Calculated properties

DFT (r2SCAN) run on sulfur at a Σ = 19 (331)[1-10] symmetrical tilt boundary in an fcc copper bicrystal, solute on the most highly compressed Cu site, 1.11 nm² of boundary per solute atom (remark: this method missed its lab check) finished: solute segregation energy, referenced to a substitutional site in bulk Cu (negative values favour segregation) = -0.04 eV